With r2SCAN meta-GGA, we obtain for the (10-1) face of CuRh(SO4)2 (space group C2/m, monoclinic) a work function of 6.6 eV.